Calculated properties

With r²SCAN, we obtain for cubic calcium fluoride (uniaxially strained by +2% along [110], zero transverse strain) a mean nearest-neighbour (NN) spacing of 2.359 Å, a minimum first-shell distance around Ca of 2.359 Å and a longest Ca–X distance (X = first-shell neighbor) of 2.383 Å.